aqueous [Fe(CH3N5)2(OH)2(H2O)2]⁺, distorted octahedral, sextet, ligand bound by 2 ring N, protonated at ring N ×2; ligand, in any protonation state: 5-aminotetrazolate by ωB97M-V/SMD//B3LYP-D4 with no outer waters → lowest Wiberg bond order from Fe to the ligand's ring N 0.18, highest Wiberg bond order from Fe to the ligand's ring N 0.24, min. Fe–O(hydroxo) Wiberg bond order (WBO) 0.50, Fe–OH Wiberg bond order (highest value) 0.57, lowest Fe–O(H2O) WBI 0.14, highest WBI among the Fe–H2O bonds 0.17